Simulation summary

When rhombohedral Mg6Sb3As [R-3m] is calculated with SCAN (remark: doubtful: the cell and its end members may not have kept one structure), the energy of mixing from Mg3As2 and Mg3Sb2 in the Pn-3m structure is 5.874 meV/atom.